When O₄PYb (space group I4₁/amd, tetragonal) is calculated with PBE0, the cell parameter a is 6.844 Å and the c-axis lattice parameter is 5.967 Å. As measured, it has a = 6.824, c = 5.98 Å (zircon). When GaZr₂ (space group I4/mcm, tetragonal) is calculated with vdW-DF2, the cell parameter a is 6.824 Å and the c-axis lattice parameter is 5.580 Å. Measurements on GaZr2 (I4/mcm) find a = 6.712, c = 5.443 Å (CuAl2 type).